We ran HSE06@PBE on alpha-Al<sub>2</sub>O<sub>3</sub> [R-3c] (at 7.5 GPa) and found that its calculated VBM–CBM gap is 8.4 eV. Experimentally, Al2O3 (hR10, R-3c) at ambient pressure has a band gap of 8.7 eV (ceramic, >99% purity).
When Mn3HgS3Se [Pm] is calculated with GGA-PBEsol, the calculated VBM–CBM gap is 0.0 eV.
We ran GGA-PBE on In<sub>4</sub>S<sub>5</sub>Se [C2] (at 1 GPa) (remark: doubtful: the gap is so narrow that the bands may be crossed or inverted) and found that its calculated VBM–CBM gap is 0.1 eV.
When Co<sub>7</sub>Ni [Pmm2] (+1.5% biaxial (001) strain at constant perpendicular cell length) is calculated with DFT-LDA, the calculated VBM–CBM gap is 0.0 eV.
When Sn<sub>7</sub>ZnSe<sub>8</sub> [Cm] is calculated with GGA-PBE, the calculated VBM–CBM gap is 0.3 eV.
When K<sub>2</sub>CaH<sub>2</sub>Cl<sub>2</sub> [P4/mmm] is calculated with HSE06@PBE, the calculated VBM–CBM gap is 4.8 eV.
When TaVN2 [P4/mmm] is calculated with r2SCAN+rVV10, the calculated VBM–CBM gap is 0.0 eV.
We ran HSE06@PBE on GaAl<sub>2</sub>AsSb<sub>2</sub> [Imm2] (at 6 GPa) and found that its calculated VBM–CBM gap is 1.3 eV.